Calculated properties

Task: estimate the PBEsol (partly with r2SCAN force constants) + T-matrix result for Cd on Si's site in 4H-SiC (P63mc) (4H polytype, hexagonal (h) Si site, charge -2) (remark: not checked against measurements; the defect's scattering is probably a little low; a charged defect's resonance can depend on the cell's size; from a small supercell, whose images affect the defect strongly).
Answer: first (lowest) phonon-scattering resonance frequency, from phase shifts, whether sharp or broad 3.9 THz